Simulation summary

Compound  Space group  Case  Method  Co–As nearest-neighbour bond length for charge +3 [angstrom]  Co–As nearest-neighbour bond length for charge +1 [angstrom]  Co–As nearest-neighbour bond length for charge 0 [angstrom]
As2Se3  C2/m  interstitial Co  r²SCAN+rVV10  2.31  2.35  2.22